{"compound": "Pd₈Sb₄Tm₃", "space_group": "Fm-3m", "method": "DFT (r2SCAN)", "remark": "−0.60 eV on another face", "E_ads(O) − E_ads(CO) (r²SCAN) [eV]": 1.058}
{"compound": "Pd₄S", "space_group": "P-42₁c", "method": "DFT (r2SCAN)", "remark": "+2.93 eV and +3.15 eV on other faces", "E_ads(O) − E_ads(CO) (r²SCAN) [eV]": 3.149}